Calculated properties

A complex of Zr at the Hf position and a H interstitial defect in monoclinic hafnium dioxide (total magnetization (μB): 0 for q = +1, 1 for q = 0) was studied in r2SCAN (remark: one charge is never the lowest (negative U); from an extrapolated curve; such barriers missed their lab check, and real ones can be far lower), where its E_b,n (classical, CC diagram, q = +1 before capture) equals 0.06 eV and its Marcus barrier for electron capture in charge state +1 equals 0.07 eV.